When a (11-20)-oriented slab of ordered InP0.75Sb0.25 (about 11 Å thick ({110} on the underlying cubic axes)) is calculated with HSE12s, the E_vac − E_CBM is 4.0 eV. We ran r²SCAN on the (11-20) surface of KClF2 (space group R-3m) (6.5 Å film) and found that its E_vac − E_CBM is 2.9 eV. When a Se substitutional on Br (next to 2 Lu) in a sheet of LuScS2Br2 (1 in 12) is calculated with HSE06 (remark: doubtful), the E_vac − E_CBM is 5.7 eV. We ran HSE06 on a freestanding sheet of ordered Zr0.75Ti0.25S2 and found that its E_vac − E_CBM is 5.4 eV. When the (001) surface plane of CdGeO3 (space group C2/c, monoclinic) (7.9 Å film) is calculated with r²SCAN, the E_vac − E_CBM is 5.2 eV. When the (11-20) surface of In3Al2Sb5 (space group R3m) (4.5 Å film) is calculated with r²SCAN, the E_vac − E_CBM is 3.7 eV. When the (100) surface plane of BaSnNb2O8 (space group C2/m, monoclinic) (13.5 Å film) is calculated with PBEsol, the E_vac − E_CBM is 4.3 eV. When the (100) surface of Sr2MgSb2 (space group Cmc21) (7.1 Å film) is calculated with PBEsol, the E_vac − E_CBM is 3.5 eV.